According to PBEsol on HSE06 geometries, Zn on the Ga site paired with Mn on the Ga site (Zn_Ga–Mn_Ga) in wurtzite GaN in P6₃mc, #186 (charge -1, spin 2, about Cs symmetry, nucleus: Ga with 4 N at 1.93 to 1.95 Å, 3.21 Å from the atom with the most spin, mean of 2 alike) has a ⁶⁹Ga quadrupolar coupling constant CQ of -3.90 MHz and a net spin within the atom's Voronoi cell of 0.013 electrons.